DFT results

[PET-OMat-S (machine-learned potential)] USbSe [P4/nmm]: formation energy = -0.79 eV per atom
[AM05] GaVO2 [R-3m] (remark: doubtful: it includes the strain energy of another functional's geometry): formation energy = -1.78 eV per atom
[r2SCAN meta-GGA] Co3WTi [Cc]: formation energy = 0.04 eV per atom
[DFT (PBEsol)] InAg4Ba2Si3 [P-4m2]: formation energy = -0.25 eV per atom
[DFT-LDA] AlIn2N3 [P3m1] (remark: doubtful: it includes the strain energy of another functional's geometry): formation energy = -0.62 eV per atom
[HSE06 hybrid DFT] Ga5PAs2Sb2 [I-4m2] (remark: doubtful: it includes the strain energy of another functional's geometry): formation energy = -0.34 eV per atom
[HSE06 hybrid DFT] PtV5 [C2/m]: formation energy = -0.37 eV per atom
[WC] HgCdMg4Se6 [P1] (remark: doubtful: it includes the strain energy of another functional's geometry): formation energy = -0.95 eV per atom